DFT results

AMSET without the carriers' screening of phonons (r2SCAN's bands fitted to HSE06's, with spin-orbit coupling) run on chalcopyrite SnBeP2, temperature: 600, bands: hse06, carriers: holes, doping: 19 finished: AMSET thermopower at 600 K for 10¹⁹ cm⁻³ hole doping = 389 μV/K, maximum p-type power factor at 600 K from AMSET = 42.2 μW/(cm K²), p-type PF_max (AMSET, best axis, 600 K) = 44.6 μW/(cm K²), ratio of the maximum p-type power factor along the best axis to the worst-axis power factor at the same carrier concentration (AMSET, 600 K) = 1.1, peak p-type ZT at 600 K with an assumed lattice thermal conductivity = 1.07
AMSET without the carriers' screening of phonons (r2SCAN's bands fitted to HSE06's, with spin-orbit coupling) run on InSbSe [Pm, monoclinic] finished: AMSET thermopower at 600 K for 10¹⁹ cm⁻³ hole doping = 373 μV/K, Fröhlich scattering rate for holes in the pristine material at 600 K = 107.0 per ps, ratio of POP to total scattering rate for holes in the pristine crystal at T = 600 K = 76 %, hole conductivity σ_p from AMSET (10¹⁹ holes/cm³, 600 K) = 25 S/cm
AMSET without the carriers' screening of phonons (r2SCAN's bands fitted to HSE06's, with spin-orbit coupling) run on PbCu2O2 [C2/c], temperature: 600, bands: hse06, carriers: holes, doping: 19 finished: AMSET thermopower at 600 K for 10¹⁹ cm⁻³ hole doping = 585 μV/K, maximum p-type power factor at 600 K from AMSET = 5.9 μW/(cm K²), p-type PF_max (AMSET, best axis, 600 K) = 9.2 μW/(cm K²), ratio of the maximum p-type power factor along the best axis to the worst-axis power factor at the same carrier concentration (AMSET, 600 K) = 2.5, peak p-type ZT at 600 K with an assumed lattice thermal conductivity = 0.32
AMSET without the carriers' screening of phonons (r2SCAN's bands fitted to HSE06's, with spin-orbit coupling) run on CdAlSbSe [I212121], temperature: 600, bands: hse06, carriers: holes, doping: 19 finished: AMSET thermopower at 600 K for 10¹⁹ cm⁻³ hole doping = 383 μV/K, maximum p-type power factor at 600 K from AMSET = 21.0 μW/(cm K²), p-type PF_max (AMSET, best axis, 600 K) = 31.8 μW/(cm K²), ratio of the maximum p-type power factor along the best axis to the worst-axis power factor at the same carrier concentration (AMSET, 600 K) = 19.1, peak p-type ZT at 600 K with an assumed lattice thermal conductivity = 0.58